Simulation summary

O interstitial in a stack of monoclinic HfO2(010) between two Mo(110) electrodes, 6.2 Å from the electrode's outer plane at interface 1, in the monoclinic HfO2, 9.4×10¹³ per cm²
functional: LAK
remark: one site in one model; the defect moves or rebonds away from this site
ΔN_Bader of the electrode due to the defect (positive for electrons gained): -0.81
Bader effective charge of the O atom (negative = electrons gained): -1.36 e

carbon interstitial in an amorphous Al2O3 capacitor stack with Ru(0001) electrodes, 1.1 Å from the electrode's outer plane at interface 1, 10.5×10¹³ per cm²
functional: r2SCAN
remark: one site in one model
ΔN_Bader of the electrode due to the defect (positive for electrons gained): -0.61
distance from the C atom to its nearest bonded neighbour, Ru: 1.890 Å
Bader effective charge of the C atom (negative = electrons gained): -0.68 e